DFT results

NaInAs2O7 (C2/c, monoclinic); r2SCAN; effective mass of electrons: 0.40 mₑ
CaCoF6 (R-3, rhombohedral); r²SCAN+U; effective mass of electrons: 11.00 mₑ
K2PbThS4 (P2/m, monoclinic); r²SCAN+rVV10; effective mass of electrons: 1.00 mₑ
Ca3GeCl8 (R-3m); r²SCAN+rVV10; effective mass of electrons: 1.10 mₑ